Simulation summary

| crystal | space group | case | experiment | method | result |
|---|---|---|---|---|---|
| Al3Fe4Si(104) surface | No. 123 | - | - | RPBE | RPBE-calculated oxygen adsorption energy ΔE_O* -0.637 eV |
| Ga2In6PtO8 | No. 225 | - | - | DD-r2SCANH with spin-orbit coupling | difference between the lowest direct and fundamental band gaps (E_dir − Eg) in DD-r2SCANH 0.04 eV |
| Ru3Sr6O14 | No. 143 | neutral O-site vacancy (V_O) | - | r2SCAN meta-GGA | change in total cell magnetization due to one vacancy 0.00 Bohr magnetons |
| MgCu2SiSe3S(010) surface | No. 8 | - | - | r2SCAN meta-GGA | specific surface energy 0.6 J/m2 |
| SrGeSe2 | No. 14 | - | - | r2SCAN meta-GGA | cell volume per atom 29 A^3/atom |
| CuGeAs2 | I-42d | - | - | r2SCAN+rVV10 | E_form 0.0 eV atom⁻¹ |
| Ni10BaP6 | No. 62 | - | - | r2SCAN meta-GGA | magnetic moment 0.0 μB per atom |
| AgOsGd2 | No. 225 | - | - | r2SCAN meta-GGA | cell volume per atom 22 A^3/atom |
| Pa2MgO6(101) surface | No. 71 | - | - | r2SCAN meta-GGA | specific surface energy 0.8 J/m2 |
| PtNbTe5 | No. 63 | - | - | r2SCAN+rVV10 | cell volume per atom 28 A^3/atom |
| tetragonal calcium wolframate | - | - | - | r2SCAN's harmonic phonons, and in part a learned potential's expansion of a structure that it relaxed and DFT didn't | zero-point renormalization of the band gap (r2SCAN phonons) -683 meV; ΔEg(300 K) vs. the clamped-nuclei gap (r²SCAN phonons) -841 meV; band gap temperature coefficient near 300 K (r2SCAN phonons) -0.996 meV/K |
| RhRu5 | No. 8 | - | - | DFT (PBEsol) | E_form 0.0 eV atom⁻¹ |
| FeGa11Se30 | P1 | - | - | r2SCAN+rVV10 | magnetic moment 0.0 μB per atom |
| Ca2Sb2S5 | No. 14 | - | - | r2SCAN+rVV10 | magnetic moment 0.0 μB per atom |
| Al72PdLa23 | No. 187 | - | - | r2SCAN meta-GGA | crystallographic density Dx 4.09 g/cm³; energy above the convex hull of competing phases 45 meV atom⁻¹; atomization energy per atom 4.12 eV atom⁻¹; electronic density of states at the Fermi level N(EF) 0.35 per eV per atom |
| SnHfO4 | No. 65 | - | - | r2SCANh | cell volume per atom 12 A^3/atom |
| HfZr2Fe9 | P3m1 | - | - | r2SCAN meta-GGA | maximum local moment m_max 3.15 Bohr magnetons; magnetisation μ0M 1.31 T; spin polarization ratio at the Fermi energy (absolute value) 8 %; energy gain of the FM state over the most stable alternative spin configuration 67 meV per magnetic atom |
| OsIn20Bi11Se48 | No. 1 | - | - | r2SCAN+rVV10 | E_form -0.5 eV atom⁻¹ |
| InHg2AgS4 | No. 8 | - | - | HSE06+D3 | calculated lowest direct bandgap 0.74 eV; calculated band-gap energy (incl. SOC) 0.73 eV; crystallographic density Dx 6.41 g/cm³; energy above the convex hull of competing phases 29 meV atom⁻¹ |
| trinickel tellurate | No. 146 | neutral Ni-site vacancy (V_Ni), Ni-rich | - | r2SCAN+U | ΔEf 4.5 eV |
| HfBa2O4 | No. 139 | - | - | an estimate of Ce³⁺'s light (r2SCAN+U ΔSCF and a learned potential's force constants, scaled to measurement) | estimated Eem (Ce³⁺, 5d→4f) 3.14 eV |
| CuTeSeCl | P21/c | (001) surface | - | r2SCAN+rVV10 | specific surface energy 0.2 J/m2 |
| VLuO3 | No. 62 | - | - | r2SCAN meta-GGA | bulk modulus B 205 GPa |
| wurtzite lithium bromide | - | - | LiBr (Fm-3m): density = 3.464 g/cm³ (298 K, given as specific gravity); LiBr (NaCl structure, Fm-3m): band gap = 7.95 eV | HSE06+D3 | calculated lowest direct bandgap 6.35 eV; calculated band-gap energy (incl. SOC) 6.19 eV; crystallographic density Dx 3.09 g/cm³; energy above the convex hull of competing phases 27 meV atom⁻¹ |